When Ni_Pt^{0} in rhombohedral CaNiPt3O8 [R-3m] (cell size N_atoms = 26) is calculated with r2SCAN+rVV10, the net magnetic moment of the simulation cell (spin only) is 4 μ_B and the largest single-site spin moment (m_max) is 1.700 μ_B.

We ran SOGGA on Pd_Li in rhombohedral CsLi2BiBr6 [R-3] (sublattice concentration 1/6) and found that its net magnetic moment of the simulation cell (spin only) is 1 μ_B and its largest single-site spin moment (m_max) is 0.612 μ_B.